When a slab model of the tetragonal Hf₀.₅Zr₀.₅O₂ (001) surface (P42/nmc, free-standing, 6 cation layers) (indices defined for lattice constants 3.6, 3.6, 5.2 Å, hafnium and zirconium occupying alternate planes, double-sided adsorption with 1 NH₃ per side in a 26 Å² cell) is calculated with r2SCAN on r2SCAN+rVV10 geometries (remark: not checked against measurements), the E_rel of the parent crystal (reference: bulk monoclinic P21/c) is 113.7 meV per cation.